Formula, Functional, Remark, Thermochemical threshold at 0 K [eV]
"dissociative electron ionisation of an isolated TiCl₃(OSiH₃) molecule into TiCl₃⁺, neutral SiH₃O and 2 outgoing electrons", ωB97M-V//ωB97X-D3(BJ), not checked against measurements, 13.67